First-principles data

PBE gives hexagonal CrWN<sub>2</sub> (P6<sub>3</sub>/mmc, no. 194) (remark: doubtful) a density of states within about 0.2 eV of the Fermi level of 0.614 states/eV per atom.

rSCAN gives ZrTi2N3 (I4/mmm) a density of states within about 0.2 eV of the Fermi level of 0.366 states/eV per atom.

WC predicts that ε-TiH<sub>2</sub> (+1% (110) biaxial strain, out-of-plane dimension fixed) has a density of states within about 0.2 eV of the Fermi level of 0.404 states/eV per atom and a mean Fermi velocity of 2.303 10⁵ m/s.

PBE predicts that hexagonal TiWN<sub>2</sub> (P-6m2, no. 187) has a density of states within about 0.2 eV of the Fermi level of 0.213 states/eV per atom and a mean Fermi velocity of 2.382 10⁵ m/s.

LDA gives hexagonal Os (P6<sub>3</sub>/mmc, no. 194) (at 7.5 gigapascals) a density of states within about 0.2 eV of the Fermi level of 0.563 states/eV per atom and a mean Fermi velocity of 8.371 10⁵ m/s.

PBE predicts that Sr2ZrCN4 (C2/m) has a density of states within about 0.2 eV of the Fermi level of 0.447 states/eV per atom.

LDA predicts that rhombohedral Pt<sub>3</sub>SSe<sub>5</sub> (R3, no. 146) (+3% isotropic strain within the (0001) plane) (remark: doubtful) has a density of states within about 0.2 eV of the Fermi level of 0.237 states/eV per atom.

LDA predicts that Ta4C5 (I4/m) (+2% biaxial strain in the (001) plane) has a density of states within about 0.2 eV of the Fermi level of 0.361 states/eV per atom.

vdW-DF-cx gives cubic YPb<sub>3</sub> (Pm-3m, no. 221) (with the lattice vectors of CaPb<sub>3</sub>) (remark: doubtful) a density of states within about 0.2 eV of the Fermi level of 0.568 states/eV per atom and a mean Fermi velocity of 5.818 10⁵ m/s.

PBEsol gives monoclinic CoAu<sub>2</sub>Cu (C2/m, no. 12) (shear strain of +2.25% between the [100] and [010] directions) a density of states within about 0.2 eV of the Fermi level of 1.009 states/eV per atom, a mean Fermi velocity of 2.639 10⁵ m/s, a spin polarisation near the Fermi level of -72.32 %, a largest spin moment on one atom of 1.725 μB, an energy relative to the unstrained cell of 1.079 meV/atom and a shear stress of 1.030 GPa.

PBEsol gives rhombohedral Hf<sub>2</sub>Zr<sub>2</sub>CN<sub>2</sub> (R3m, no. 160) (+1.5% isotropic strain within the (0001) plane) a density of states within about 0.2 eV of the Fermi level of 0.439 states/eV per atom, an energy relative to the unstrained cell of 7.537 meV/atom and a mean in-plane stress, positive in tension of 5.944 GPa.

LDA+U gives orthorhombic Ni<sub>2</sub>OSBr<sub>2</sub> (Pmm2, no. 25) a density of states within about 0.2 eV of the Fermi level of 0.347 states/eV per atom, a spin polarisation near the Fermi level of 99.54 % and a largest spin moment on one atom of 1.345 μB.

PBEsol gives orthorhombic NbWGe<sub>2</sub>Si<sub>2</sub> (Amm2, no. 38) a density of states within about 0.2 eV of the Fermi level of 0.269 states/eV per atom.

r2SCAN+D3(BJ) predicts that 1T''-NbTe<sub>2</sub> (-0.8% isotropic strain within the (001) plane) has a density of states within about 0.2 eV of the Fermi level of 0.376 states/eV per atom, an energy relative to the unstrained cell of 1.301 meV/atom and a mean in-plane stress, positive in tension of -0.859 GPa.

PBE predicts that B2 NiMn (Pm-3m, no. 221) has a density of states within about 0.2 eV of the Fermi level of 0.744 states/eV per atom, a mean Fermi velocity of 3.611 10⁵ m/s, a spin polarisation near the Fermi level of -58.36 % and a largest spin moment on one atom of 3.463 μB.

PBEsol gives tetragonal TaNbSe<sub>5</sub> (I4mm, no. 107) (at 8 gigapascals) a density of states within about 0.2 eV of the Fermi level of 0.761 states/eV per atom.

r2SCAN predicts that tetragonal InGa<sub>2</sub>Bi<sub>3</sub> (I-4m2, no. 119) (+3% isotropic strain within the (001) plane) has a density of states within about 0.2 eV of the Fermi level of 0.106 states/eV per atom.

PBE gives trigonal TaRu<sub>3</sub>N<sub>4</sub> (P-3m1, no. 164) a density of states within about 0.2 eV of the Fermi level of 0.784 states/eV per atom and a spin polarisation near the Fermi level of -11.93 %.

PBE predicts that Pb2HfRuO6 (Fm-3m) has a density of states within about 0.2 eV of the Fermi level of 0.281 states/eV per atom, a spin polarisation near the Fermi level of -92.81 % and a largest spin moment on one atom of 1.046 μB.

PBEsol predicts that orthorhombic AuPb<sub>4</sub> (Ccce, no. 68) (shear strain of +3% between the [100] and [001] directions) has a density of states within about 0.2 eV of the Fermi level of 0.499 states/eV per atom and a shear stress of 0.431 GPa.

PBEsol gives BiGaH6 (Fm-3m) (on the lattice of BiAlH6) a density of states within about 0.2 eV of the Fermi level of 0.112 states/eV per atom.

PBEsol predicts that NiFe (C2/m) has a density of states within about 0.2 eV of the Fermi level of 0.954 states/eV per atom, a mean Fermi velocity of 2.687 10⁵ m/s, a spin polarisation near the Fermi level of -65.03 % and a largest spin moment on one atom of 2.599 μB. When Fe0.5Ni0.5 (alloy, Fm-3m) is measured, the ordered moment is 2.6 μB (for Fe, neutron diffraction and magnetometry).

r2SCAN gives orthorhombic MgCuPBr (Pmm2, no. 25) a density of states within about 0.2 eV of the Fermi level of 0.272 states/eV per atom and a mean Fermi velocity of 4.313 10⁵ m/s.

PBE gives monoclinic Pt<sub>3</sub>PdSi<sub>4</sub> (Pm, no. 6) (+0.75% isotropic strain within the (010) plane) a density of states within about 0.2 eV of the Fermi level of 0.238 states/eV per atom, an energy relative to the unstrained cell of 0.963 meV/atom and a mean in-plane stress, positive in tension of 1.418 GPa.